{"compound": "W", "space_group": "No. 229", "system": "tantalum atoms randomly occupying tungsten lattice sites, 12.0 per 100 lattice sites", "method": "PBEsol", "typical distance from Ta to the nearest Ta [Å]": 2.96, "typical distance from Ta to the nearest W [Å]": 2.73, "typical distance from W to the nearest W [Å]": 2.71}